Calculated properties

CB electrons in AsBi3S6 in P2_1/m, #11 was studied in HSE06+SOC, where its Seebeck coefficient at 300 K (doping 1e+21 per cm³) equals -17 μV/K.

Au3Cs8I4 in C2/m, #12 was studied in r²SCAN+rVV10, where its hole mass (along b) equals 2.6 m_e, its hole mass (at 10° from a) equals 4.6 m_e and its hole mass (at 10° from the normal to the ab plane) equals 6.2 m_e.

B2EuO6Sr2 in C2/m, #12 was studied in r²SCAN+U, where its Curie Weiss temperature equals -1.1 K.

Within r²SCAN with HSE06 band edges, Sb on Ge's site in Sr3GeO5 in P4/ncc (in the growth that favours it most) (remark: further charges may be stable) is found to have a formation energy with Fermi level at valence band top (charge +1) of -0.66 eV, a formation energy with Fermi level at valence band top (charge 0) of 1.98 eV and a formation energy with Fermi level at valence band top (charge -1) of 4.46 eV.

The Mössbauer hyperfine parameters of 197Au in AgAuZn in Imm2, #44 was studied in r2SCAN meta-GGA, where its quadrupole splitting (Au) equals 0.70 mm/s, its field gradient Vzz (Au) equals 6.58 ×10²¹ V/m² and its field gradient's asymmetry (Au) equals 0.15.

CrO6Rh2 in P-31m, #162 was studied in r2SCAN meta-GGA, where its magnon bandwidth equals 198 meV.

Cr2RhTe6 in P-31m was studied in r²SCAN+SOC, where its orbital moments (spins along c, Cr) equals 0.012 μB, its orbital moments (spins along c, Rh) equals 0.004 μB, its orbital moments (spins along c, Te) equals 0.004 μB, its orbital moments (spins along [1 −1 0], Cr) equals 0.004 μB, its orbital moments (spins along [1 −1 0], Rh) equals -0.003 μB and its orbital moments (spins along [1 −1 0], Te) equals 0.012 μB.

Within r2SCAN meta-GGA, AuCu3Ti4 in P4mm, #99 is found to have a field gradient Vzz (Au) of -13.2 ×10²¹ V/m², a field gradient's asymmetry (Au) of 0.00, a quadrupole coupling size (Au) of 174 MHz and a highest NQR line (Au) of 87.1 MHz.

N12P6SeZn4 in I-43m, #217 (T/K = 600) was studied in r2SCAN meta-GGA, where its frequency below which heat is carried (50%) equals 60 cm-1 and its frequency below which heat is carried (90%) equals 254 cm-1.

Fr2FeF6 in I4/mmm was studied in r²SCAN+SOC, where its magnetic anisotropy constant equals -0.95 MJ/m³ and its magnetic anisotropy energy equals -1.1 meV per magnetic atom.

Rb2TiF6 in P63mc was studied in r2SCAN meta-GGA, where its rms displacement at 298 K (Rb, c) equals 0.150 Å, its rms displacement at 298 K (Rb, perpendicular to c) equals 0.142 Å, its rms displacement at 298 K (Ti, c) equals 0.126 Å, its rms displacement at 298 K (Ti, perpendicular to c) equals 0.116 Å, its rms displacement at 298 K (F, c) equals 0.167 Å and its rms displacement at 298 K (F, perpendicular to c) equals 0.161 Å.

S vacancy in 3R-MoS2 in R3m (site 3a at 0 0 0.42) was studied in HSE06 hybrid DFT, where its transition level above valence band (0/-1) equals 0.75 eV and its transition level below conduction band (0/-1) equals 0.54 eV.